1. KAuTe (P63/mmc): r²SCAN density 6.42 g/cm³, energy above the convex hull of competing phases -49 meV per atom, energy of cohesion 2.95 eV/atom
2. Li2SiN2 (I-42d): r2SCAN+rVV10 density 2.59 g/cm³, energy of cohesion 4.64 eV/atom
3. K3Cu3S4 (P-6m2): r²SCAN density 2.95 g/cm³, energy above the convex hull of competing phases 103 meV per atom, energy of cohesion 3.35 eV/atom, D(EF) 0.42 per eV per atom
4. CeSi (Pnma): r²SCAN density 5.71 g/cm³, energy of cohesion 5.06 eV/atom, D(EF) 1.021 per eV per atom [experiment: density 5.67 g/cm³ (X-ray density)]